Calculated properties

* interstitial C near the interface of SiO2 on 4H-SiC(11-20), 1.3 Å into the amorphous SiO2 from interface 2, bonded to 1 C + 1 H + 1 O + 1 Si at charge +2, bonded to 1 O + 2 Si at charge -2: TASK (remark: one site in one model; the defect moves or rebonds away from this site; the same calculation in HSE06 missed its lab check) effective Hubbard correlation energy U of the defect at charge +1 -0.73 eV